Simulation summary

- Al2YBiO6 in Cm: SevenNet-0 (machine-learned potential) Debye temperature from elastic constants 368.9 K